[MACE-MPA-0 (machine-learned potential)] tetragonal sodium lanthanum lead oxide NaLaPb2O6 (P4/mmm): atomic volume = 15.3 Å3/atom
[PET-OMAD-S+D3(BJ) (machine-learned potential)] tetragonal Ba4AsTe2Br (I4/mmm): incompressibility = 32 GPa
[r²SCAN+D3(BJ)] CCl3F3Sn (C2/m) (remark: doubtful): electron band mass = 2.42 m_e
[PBEsol+SOC] tetragonal intermetallic WCoNi6 (P4/mmm): N(E) within ~0.2 eV of EF = 1.329 states/eV per atom, maximum spin magnetic moment on a single atom = 1.770 μB, largest magnitude of the atomic orbital moment μL = 0.150 μB
[DFT (r2SCAN)] rhombohedral intermetallic Nb2Ru5 (R-3m): N(E) within ~0.2 eV of EF = 1.230 states/eV per atom
[DFT (r2SCAN)] hexagonal Mg3PN3 (P6_3/mmc): atomic volume = 12.9 Å3/atom
[DFT (PBEsol)] cubic intermetallic RhCoCdAl (F-43m): lowest optical-branch frequency at the BZ center (negative for an imaginary mode) = 182.9 1/cm
[DFT (r2SCAN)] triclinic C10H8BrNO2S (P-1): electron band mass = 1.82 m_e
[MACE-MPA-0 (machine-learned potential)] trigonal intermetallic Ta2Re7 (P-3m1): incompressibility = 348 GPa
[MACE-MPA-0 (machine-learned potential)] tetragonal yttrium nickel selenide Y5NiSe4 (I4/m): elastic constant C44 = 28.65 GPa, Poisson's ratio (Hill) = 0.254, longitudinal sound velocity vl (polycrystalline) = 4.518 km/s, transverse elastic wave velocity in the polycrystal = 2.594 km/s, θD from elastic constants = 296.5 K
[GW (G₀W₀@HSE06)] triclinic C3H5N9 (P-1): calculated smallest valence-to-conduction band gap at the same k-point = 6.932 eV
[HSEsol] purple plague (AuAl2) (Fm-3m), -1% biaxial strain in the (111) plane: calculated band gap Eg = 0.00 eV; vs measured: unstrained AuAl2 (Fm-3m): band gap = 0 eV (a metal, no gap)